Simulation summary

## α-cristobalite SiO2(101) with 4.9 single silanols per nm², band of the bend of OH bonded to Hf and Si (mixed with the bend of OH bonded to Si; motion of the slab's own bonds; 2 modes per cell) at the reacting site before the step Hf-O-H* + SiH3(NiPr2) → Hf-O-SiH3* + HNiPr2 (earlier: HfCl4 binds at O-H and loses Cl as HCl, then H2O replaces the grafted group's Cl with OH, releasing HCl (three times)), 1.6 nm² cell
r2SCAN+rVV10 results
weight of the assigned motion in the band: 41 %

## Si(001)-2×1 with all other surface sites capped by H, band of the antisymmetric deformation of SiH3 bonded to Ge (mixed with the antisymmetric deformation of SiH3 bonded to Si; 2 modes per cell) at the reacting site after the step Si2H6(g) → SiH3* + SiH3* (at neighbouring atoms of two dimers in one row (bare Si and bare Ge)), 2.4 nm² supercell
r2SCAN+rVV10 results
remark: the product may have lower forms
weight of the assigned motion in the band: 74 %

## β-Si3N4(0001) covered with NH2 (6.0 nm⁻²) and NH (6.0 nm⁻²), band of the torsion of CH3 bonded to N (mixed with the torsion of CH3 bonded to C; 2 modes per cell) at the reacting site after the step N-H* + Hf(NEtMe)4 → N-Hf(NEtMe)3* + HNEtMe, 1.5 nm² supercell
r2SCAN+rVV10 results
remark: the product may have lower forms; less sure, as it couples to atoms that were held
weight of the assigned motion in the band: 36 %